Computed values

| compound | symmetry | theory | result |
|---|---|---|---|
| Tl2CeF6 | Immm, orthorhombic | r2SCAN meta-GGA | bulk modulus B 43 GPa |
| NaSi | C2/c | r2SCAN meta-GGA | effective mass of electrons at an angle of 8° to [10−1] 0.34 m_e; b-axis electron effective mass 0.50 m_e; effective mass of electrons at an angle of 14° to [101] 0.55 m_e |